[r2SCAN+rVV10] FeNiB in Pnma: density of states within about 0.4 eV of the Fermi energy = 0.406 states/eV per atom, spin polarization P close to the Fermi level = -47.08 %, highest spin magnetic moment among all atomic sites = 2.688 Bohr magnetons
[GGA-PBEsol] Hf2TiCN2 in P-3m1, Hf-site Sn (Sn_Hf), 1 in 8: energy of substitution = 6.1 eV
[r2SCAN+D3(BJ)] orthorhombic silicon diphosphide in Pnma, P-site Se (Se_P) (site 1 of 4), 1 in 32: a-axis lattice constant = 10.05 angstrom, b = 3.471 angstrom, lattice constant c = 14.00 angstrom, mean dopant–neighbour distance over the 3 closest atoms = 2.373 angstrom, relative change in volume per atom = 0.289 %
[GGA-PBEsol] Sr4HgPb2 in R-3m, Sr-site K (K_Sr) (7-fold site), 1 in 16: energy of substitution = 1.3 eV
[r²SCAN] Y2CrMnO6 in P21/c (remark: not the ground state): a-axis lattice constant = 5.297 angstrom, b = 5.670 angstrom, lattice constant c = 9.034 angstrom
[GGA-PBEsol] Al3InAsSb3 in Cm: Vickers hardness (empirical model) = 4.294 GPa, vL (polycrystal) = 4.493 km s⁻¹, speed of sound (shear waves, polycrystal) = 2.491 km s⁻¹, Debye temperature from elastic constants = 269.5 K
[HSE03] Ti5Ru8Al3 in P2/m, neutral Ru on the Al site (Ru_Al) (site 1 of 2), 32-atom cell: density of states within about 0.4 eV of the Fermi energy = 0.349 states/eV per atom
[r²SCAN] BeZnSn2As4 in I-42m, neutral Zn on the Sn site (Zn_Sn), 32-atom cell: average outward movement of the atoms coordinating the defect site = -0.133 angstrom, greatest distance moved by any host atom = 0.134 angstrom